Calculations on Ta(In) in zinc-blende indium phosphide (lowest-energy configuration for each charge state) with DD-r²SCAN yield a lowest eigenvalue of the elastic dipole tensor in charge state +1, with the Fermi level at the VBM (positive for lattice expansion) of -2.1 eV, an elastic dipole P_mid (intermediate eigenvalue, positive for outward expansion of the crystal), charge +1, E_F = VBM of -0.9 eV and a most positive principal value of the elastic dipole tensor for charge state +1, Fermi level pinned at the VBM (positive for an expansive defect) of -0.9 eV.
With HSE06 ΔSCF on r²SCAN geometries, we obtain for B on Si's site next to F on O's site in HfSiO4 [I41/amd] (charge 0, atom: B with 3 O at 1.39 to 1.40 Å, part of the defect) (remark: such values missed their lab check, which had only other elements) a B 1s XPS chemical shift vs. B on the Si site (q = -1) of 0.49 eV.
With TASK, we obtain for an As vacancy with 2 H atoms added near the interface between Al2O3 and cation-terminated In0.5Ga0.5As(001) (2.0 Å into In0.5Ga0.5As from interface 1 (cation-terminated top (001) face of In0.5Ga0.5As, in contact with Al2O3)) (remark: one site in one model; a metastable level in HSE06; includes a wider rearrangement of the stack; the same calculation in HSE06 missed its lab check) a +1/0 CTL relative to the In0.5Ga0.5As VBM of 0.57 eV and a 0/-1 CTL relative to the In0.5Ga0.5As VBM of 0.41 eV.
With PBEsol on HSE06 geometries, we obtain for the Sn(Hf)–Ba(Hf) complex in m-hafnium oxide (spin-1/2 center with charge -1 and roughly C1 symmetry) a total spin population on the Ba atoms of 0.02 electrons, a total spin population on the Hf atoms of -0.01 electrons, a total spin population on the O atoms of 0.99 electrons and a total spin population on the Sn atoms of 0.00 electrons.
With r²SCAN+rVV10, we obtain for the band of the C-H stretch of CH bonded to two C and Ru (the higher in wavenumber of 2 such; 7 modes per cell) at the reacting site after the step Ru(EtCp)2 → C14H17Ru* + H* (Ru(EtCp)2 dissociates at a C-H bond of an ethyl's CH3) on p(2×2)-O on Ir(111) at a quarter monolayer in fcc hollows (slab model with a cell area of 1.0 nm²) (remark: such values missed their lab check in r2SCAN+rVV10; the product may have lower forms) a harmonic wavenumber of the lowest mode in the band of 3198 1/cm and a harmonic wave number of the uppermost mode in the band of 3228 1/cm.
With rev-vdW-DF2, we obtain for an ordered monolayer of the phosphonic acid C8H19O3P (R-PO(OH)2 → RPO3H* + H*, R = octyl, H* on a surface anion) on clean MgO(100) surface (packing density 4.55 molecules/nm², 2 per supercell) (remark: this kind of calculation missed its lab check; protons moved, so the layer isn't quite the equation's product; the molecules pull a cation off the surface, and may etch it) a monolayer height, measured from the uncoated surface's highest atom to the molecules' highest atom with H omitted of 11.4 Å.
With r²SCAN+rVV10, we obtain for a surface O atom (bonded to 2 Ga, and to Zr of the adsorbate; 1.7 Å below the adsorbate-free surface's top heavy atom) beside the adsorbed product of the step O-H* + ZrCl4 → O-ZrCl3* + HCl on hydroxylated β-Ga2O3(010) surface with 5.8 terminal and 5.8 bridging OH groups per nm² (adsorption density 0.73 nm⁻²) (remark: the product may have lower forms) a minimum O–Ga bond length of 1.85 Å, a longest O–Ga bond length of 1.94 Å and an interatomic distance of the O-Zr bond (substrate to adsorbate) of 2.06 Å.
Calculations on Ge(Al) in GaAl3P4 [No. 215] (chemically ordered alloy, elemental reservoirs (Δμ_i = 0 for all species)) with rev-vdW-DF2 with HSE06 band edges (remark: not checked against measurements) yield a defect formation energy with E_F halfway between the VBM and CBM of 1.35 eV and a defect charge state q (E_F at midgap) of 1 e.